Simulation summary

crystal  method  remark  0 K thermochemical limit for the reaction [eV]
gas-phase dissociative electron attachment e⁻ + AlH2(SiMe3) → AlH2⁻ + SiMe3  CCSD(T)//ωB97X-D3(BJ)  not checked against measurements  1.84